crystal & space group & case & functional & remark & result \\
\hline
Sc3Al3N2O6 & C2/m & neutral Sc vacancy (6-fold site), 28-atom cell & evGW@r2SCAN & - & theoretical gap between filled and empty levels 2.068 eV \\
tetragonal AgDyTe2 & P-42_1m & (001) facet, 4.7-Å-thick slab & PBEsol & - & theoretical band gap 0.00 eV \\
tetragonal Ru5WSc4 & P4/mmm & (110) facet, 6.6-Å-thick slab & HISS & doubtful & density of states within about 0.2 eV of the Fermi level 0.609 states/eV per atom \\
3R-copper aluminum dioxide & - & Pd substituting for Al (PdAl), sublattice concentration 1/13 & RS-DDH & doubtful: the run may have ended in a false, metastable or unconverged electronic or spin state & theoretical widest gap near the Fermi level 1.451 eV; theoretical gap between filled and empty levels 0.000 eV; largest spin moment on one atom 0.739 μB \\